First-principles data

crystal	system	method	remark	harmonic frequency ω [cm⁻¹]
amorphous SiO2 with 4.1 OH per nm²	loss peak (mostly the O-H stretch of OH bonded to Si; the higher in wavenumber of 2 such) in the infrared difference spectrum (after less before, reacting groups only, field normal to the surface, 20 cm-1 line width) of the step O-H* + SiCl4 → O-SiCl3* + HCl, 1.5 nm² cell	r2SCAN+rVV10	such values missed their lab check in r2SCAN+rVV10; one small patch, and a learned potential made the glass; the product may have lower forms	3861